BiInS3 (Pnma), (103) surface, ending in BiS over S, 3 S, InS and BiIn, from the bulk band edges
functional: HSE
ionization potential: 5.82 eV

ordered Hg0.75Cd0.25S (No. 121), (0 0 1) surface, terminated by a half-occupied layer of Hg, with 2 S beneath, from the bulk band edges
functional: HSE
ionization potential: 6.00 eV

GeVTe6 (No. 12), (1 0 0) surface, terminated by 2 Te, with 2 Te and Te beneath, from the bulk band edges
functional: HSE
ionization potential: 4.80 eV

Cs3CoCl5 (No. 140), (1 0 0) surface, Cs-terminated, with 2 Cl beneath, from the bulk band edges
functional: r²SCAN+U+rVV10
ionization potential: 6.08 eV

Sr5As3H (No. 193), (10-11) surface, terminated by a half-occupied layer of Sr2H, with As beneath, from the bulk band edges
functional: r²SCAN+rVV10
ionization potential: 2.94 eV

BaMo2TeO9 (P21), (001) surface, ending in Ba over O, from the bulk band edges
functional: r²SCAN
ionization potential: 5.84 eV

Pb3O(OH)2I2 (No. 12), (0 0 1) surface, I-terminated, with Pb beneath, from the bulk band edges
functional: HSE
ionization potential: 6.77 eV

ordered Ba0.5Sr0.5O2 (No. 12), (0 0 1) surface, SrO2-terminated, with O beneath, from the bulk band edges
functional: r²SCAN
ionization potential: 3.64 eV

NiGa2O4 (No. 74), (0 0 1) surface, terminated by a half-occupied layer of Ga2O4, with Ga beneath, from the bulk band edges
functional: HSE
ionization potential: 9.06 eV

Mg2ZnO3 (P-3m1), (10-10) surface, ending in O (out of MgO) over Mg (out of MgO) and ZnO, from the bulk band edges
functional: HSE
ionization potential: 8.85 eV

BaCrF5 (No. 19), (1 1 0) surface, terminated by a half-occupied layer of F, with a half-occupied layer of F and F beneath, from the bulk band edges
functional: r²SCAN+U
ionization potential: 7.29 eV

Ba2Si (No. 62), (1 0 1) surface, Ba-terminated, with Si beneath, from the bulk band edges
functional: HSE
ionization potential: 2.30 eV

Nb(S2)(P2S6) (No. 64), (1 1 1) surface, S-terminated, with 2 S beneath, from the bulk band edges
functional: r²SCAN+rVV10
ionization potential: 5.72 eV

CoAs2O6 (No. 162), (0001) surface, terminated by a half-occupied layer of Co, with 3 O beneath, from the bulk band edges
functional: r²SCAN+U
ionization potential: 6.70 eV

RbBaPS4 (No. 62), (0 1 1) surface, Rb-terminated, with S beneath, from the bulk band edges
functional: r²SCAN+rVV10
ionization potential: 4.68 eV

YScO2S (P4mm), (100) surface, ending in half a plane of YO over ScOS, from the bulk band edges
functional: r²SCAN
ionization potential: 4.53 eV